Simulation summary

Task: estimate the r²SCAN+rVV10 result for vacancy-compensated Sm-doped Pca2₁ ZrO2, Sm on 18.8% of cation sites and vacancies on 4.69% of O sites (no applied stress, one SQS realization with cell contents Zr26Sm6O61) (remark: the polar phase is strongly distorted).
Answer: effective coordination number of Sm 7.0, mean bond length of Sm 2.360 Å, effective coordination number of Zr 6.4, mean bond length of Zr 2.139 Å, effective coordination number of O 3.3 and mean bond length of O 2.163 Å